Simulation summary

Within HSE06, C$_{12}$H$_{14}$MnN$_4$O$_{14}$ (P$\bar{1}$, triclinic) (at a pressure of 1 GPa) is found to have a calculated E$_g$ of 0.68 eV. germanium carbide (P6$_3$/mmc, hexagonal) was studied in LDA, where its volume equals 15.5 Å³ per atom. ZrPtPb (F-43m) was studied in PET-OMAD-S (machine-learned potential) (remark: without LO-TO splitting), where its highest Γ-point phonon frequency equals 173 cm-1. Within PBEsol, Mg$_3$Cd$_3$Se$_4$Te$_2$ (P3m1, trigonal) is found to have a lattice constant a of 4.362 angstrom, a c lattice constant of 21.32 angstrom, a volumetric mass density of 4.638 g/cm³ and an average nearest-neighbor distance of 2.630 angstrom. Ca2ZnO3 (P-3m1) was studied in HSE06, where its formation energy from the elements equals -2.45 eV per atom. Within r²SCAN, Mg$_5$ZrTa$_3$ (C2/m, monoclinic) (C2/m ordered phase, 50% dissimilar pairs) is found to have a density of electronic states g(E) within roughly 0.4 eV on either side of the Fermi level of 0.545 states/eV per atom and a relative energy vs. Imm2 ordering of 1.758 meV/atom. BaFeCoP$_2$ (I$\bar{4}$m2, tetragonal) was studied in r²SCAN, where its lattice constant a equals 3.740 angstrom, its c lattice constant equals 12.59 angstrom, its volumetric mass density equals 5.920 g/cm³ and its average nearest-neighbor distance equals 2.414 angstrom. In$_4$AlPAs$_4$ (Cm, monoclinic) (+2% biaxial strain in (001), no Poisson relaxation) was studied in HSE06, where its calculated E$_g$ equals 0.74 eV.